{"formula": "monoclinic Ba2 Hf1 O8 Zr2", "sg": "C2/m", "xc": "OFR2", "energy of mixing from Ba2Hf3O8 and Ba2Zr3O8 in the C2/m structure [meV/atom]": -4.000}
{"formula": "monoclinic Ba2 Hf2 O8 Zr1", "sg": "C2/m", "xc": "OFR2", "energy of mixing from Ba2Hf3O8 and Ba2Zr3O8 in the C2/m structure [meV/atom]": 4.331}